- AgAl in Pmmn, +1.2% isotropic strain within the (010) plane: EAM (force field) (remark: doubtful: it relaxed to a cell whose proportions differ from the given one's by over 8%) energy relative to the unstrained cell 1.395 meV/atom, mean in-plane stress, positive in tension 1.050 GPa
- TiSnO4 in Pnc2, uniaxial strain ∥ [010]: -0.8%: DFT-PBE energy relative to the unstrained cell 0.455 meV/atom, uniaxial stress, positive in tension -1.275 GPa
- ordered Mg0.5Zn0.5O in R-3m, -0.5% isotropic strain within the (0001) plane: DFT (LDA) energy relative to the unstrained cell 0.636 meV/atom, mean in-plane stress, positive in tension -1.968 GPa
- ordered In0.5Ga1.5O3 in Cm, +1.2% isotropic strain within the (100) plane: CHGNet 0.3.0 (machine-learned potential) energy relative to the unstrained cell 1.552 meV/atom, mean in-plane stress, positive in tension 1.728 GPa
- In4Al2P3Sb3 in P3m1, uniaxial strain ∥ [0001]: +1.5%: MACE-MPA-0 (machine-learned potential) energy relative to the unstrained cell 1.478 meV/atom, uniaxial stress, positive in tension 1.078 GPa
- GeSe, sheet, +1.5% uniaxial strain along a shortest lattice vector: DFT (LDA) energy relative to the unstrained cell 1.205 meV/atom, uniaxial stress, positive in tension 0.647 N/m
- ordered MoS1.5Se0.5, atomically thin sheet, uniaxial Δa/a_0 = -0.75%, with a the shortest lattice vector: DFT-r2SCAN energy relative to the unstrained cell 0.742 meV/atom, uniaxial stress, positive in tension -0.972 N/m
- ordered Hg0.5Zn0.5Se in R3m, biaxially strained by +2.4% in the (11-20) plane, cell otherwise fixed: PET-MAD-S 1.6 (machine-learned potential) energy relative to the unstrained cell 11.23 meV/atom, mean in-plane stress, positive in tension 2.708 GPa
- BaSrTi2O6 in P4/mmm, +1.2% uniaxial strain along [100]: DFT-PBEsol energy relative to the unstrained cell 1.596 meV/atom, uniaxial stress, positive in tension 3.428 GPa
- SiO2 in I-4m2, biaxially strained by +1.5% in the (100) plane, cell otherwise fixed: PET-OMat-S+D3(BJ) (machine-learned potential) energy relative to the unstrained cell 4.595 meV/atom, mean in-plane stress, positive in tension 2.288 GPa
- Sn5Ge in F222, -1% isotropic strain within the (001) plane: PET-OMAD-S (machine-learned potential) energy relative to the unstrained cell 1.377 meV/atom, mean in-plane stress, positive in tension -0.836 GPa
- In3GaP3As in Pmm2, biaxially strained by +2.4% in the (001) plane, cell otherwise fixed: DFT-PBEsol energy relative to the unstrained cell 11.82 meV/atom, mean in-plane stress, positive in tension 3.211 GPa
- NaMg4Sc in F-43m, uniaxial strain ∥ [111]: -2.4%: SevenNet-0 (machine-learned potential) energy relative to the unstrained cell 1.782 meV/atom, uniaxial stress, positive in tension -0.938 GPa
- In5PAs2Sb2 in Imm2, -1.5% biaxial strain in the (001) plane: MACE-MPA-0+D3(BJ) (machine-learned potential) energy relative to the unstrained cell 2.076 meV/atom, mean in-plane stress, positive in tension -0.736 GPa
- anti-CdI2-type Ta2C, -1% isotropic strain within the (0001) plane: revPBE energy relative to the unstrained cell 4.919 meV/atom, mean in-plane stress, positive in tension -5.624 GPa
- ordered ZnS0.5Te0.5 in P3m1, -2.25% [1-100] uniaxial strain, lateral dimensions fixed: Stillinger-Weber (force field) energy relative to the unstrained cell 7.293 meV/atom, uniaxial stress, positive in tension -4.449 GPa
- Ti7Cu3Al4 in P4mm, -1% isotropic strain within the (001) plane: MACE-MPA-0 (machine-learned potential) energy relative to the unstrained cell 1.172 meV/atom, mean in-plane stress, positive in tension -1.234 GPa
- AuAg2CuIn12 in Pmm2, +1.6% isotropic strain within the (100) plane: DFT-PBEsol (remark: doubtful) energy relative to the unstrained cell 2.298 meV/atom
- In2Ga3AlN6 in Cm, +1.2% isotropic strain within the (100) plane: MACE-MPA-0+D3(BJ) (machine-learned potential) energy relative to the unstrained cell 3.007 meV/atom, mean in-plane stress, positive in tension 3.140 GPa
- SnHgSeTe, atomically thin sheet, biaxially strained in plane by +0.75%: PET-OMat-S (machine-learned potential) energy relative to the unstrained cell 0.574 meV/atom, mean in-plane stress, positive in tension 0.292 N/m
- ordered Sn0.25Ge0.625Si0.125 in P3m1, -0.8% isotropic strain within the (0001) plane: DFT-PBEsol (remark: doubtful) energy relative to the unstrained cell 1.689 meV/atom
- L12 FePd3, biaxially strained by +2.4% in the (110) plane, cell otherwise fixed: MACE-MPA-0 (machine-learned potential) energy relative to the unstrained cell 20.05 meV/atom, mean in-plane stress, positive in tension 8.499 GPa
- Fe4PtNi3 in Cmmm, +2% uniaxial strain along [010]: MACE-MPA-0 (machine-learned potential) energy relative to the unstrained cell 2.697 meV/atom, uniaxial stress, positive in tension 3.615 GPa
- CdZnSSe in P3m1, -2.4% [0001] uniaxial strain, lateral dimensions fixed: DFT-PBEsol energy relative to the unstrained cell 5.615 meV/atom, uniaxial stress, positive in tension -2.958 GPa